Compound; Symmetry; Functional; Result
La4BiTe3; Cmmm, No. 65; r²SCAN+rVV10; "ratio of absorption cross-section to particle volume for a small sphere suspended in water at wavelengths of 400 to 700 nm 13 μm²/μm³; ratio of absorption cross-section to particle volume for a small sphere suspended in water at wavelengths of 700 to 1350 nm 20 μm²/μm³"
Na2Zn(OH)4; P2_1/c, No. 14; DFT-r2SCAN; "E_hull 0.0 meV atom⁻¹; cohesive energy 3.61 eV per atom; calculated density 2.85 g/cm^3"
La2IrAgZn; P21/m; DFT-r2SCAN; "stiffness matrix element C11 57.8 GPa; stiffness matrix element C12 49.6 GPa; stiffness matrix element C13 45.0 GPa; stiffness matrix element C22 94.7 GPa; stiffness matrix element C23 46.6 GPa; stiffness matrix element C33 65.8 GPa"
CaTiV(PO4)3; Cc, No. 9; r²SCAN+U; "E_hull 0.0 meV atom⁻¹; calculated density 3.05 g/cm^3"